First-principles data

Calculations on Pb4SSe3 (P4/mmm) with HSE06 yield a formation energy from the elements of -0.59 eV per atom.